HfTi2Sb (Cmcm, orthorhombic) was studied in r²SCAN+SOC, where its calculated electronic band gap equals 0.0 eV.